Simulation summary

Crystal & Symmetry & Theory & Remark & Result \\
\hline
Ca₂La₃Pd₂ & C2/m, monoclinic & DFT (r2SCAN) & - & elastic constant C44 21.7 GPa; elastic constant C55 13.4 GPa; elastic constant C66 18.8 GPa; elastic constant C15 4.9 GPa; elastic constant C25 -0.2 GPa; elastic constant C35 4.6 GPa \\
TiCuSi₂ & P4/nmm, tetragonal & DFT (r2SCAN) & - & elastic constant C11 255 GPa; elastic constant C12 114 GPa; elastic constant C13 82.8 GPa; elastic constant C33 209 GPa; elastic constant C44 120 GPa; elastic constant C66 125 GPa \\
TiP-type HfAs & P6₃/mmc, hexagonal & DFT (r2SCAN) & - & elastic constant C11 194 GPa; elastic constant C12 96.1 GPa; elastic constant C13 105 GPa; elastic constant C33 224 GPa; elastic constant C44 123 GPa \\
4H-SnSe₂ & P6₃mc, hexagonal & r2SCAN+rVV10 & - & elastic constant C11 112 GPa; elastic constant C12 30.3 GPa; elastic constant C13 12.2 GPa; elastic constant C33 28.1 GPa; elastic constant C44 9.7 GPa \\
Ba₃Ga₂As₄ & C2/m, monoclinic & r2SCAN+rVV10 & - & elastic constant C46 1.8 GPa \\
ordered K₀.₅Na₀.₅BeF₃ & C2/c, monoclinic & DFT (r2SCAN) & - & elastic constant C44 24.7 GPa; elastic constant C55 23.2 GPa; elastic constant C66 28.7 GPa; elastic constant C15 0.8 GPa; elastic constant C25 -5.6 GPa; elastic constant C35 13.3 GPa \\
GeSe₂ & Ibam, orthorhombic & r2SCAN+rVV10 & elastically unstable & elastic constant C11 15.6 GPa; elastic constant C12 10.6 GPa; elastic constant C13 -0.8 GPa; elastic constant C22 15.5 GPa; elastic constant C23 5.0 GPa; elastic constant C33 103 GPa \\
Ca₂CuAuAs₂ & P6̄m2, hexagonal & DFT (r2SCAN) & - & elastic constant C11 160 GPa; elastic constant C12 74.9 GPa; elastic constant C13 27.6 GPa; elastic constant C33 86.2 GPa; elastic constant C44 29.7 GPa \\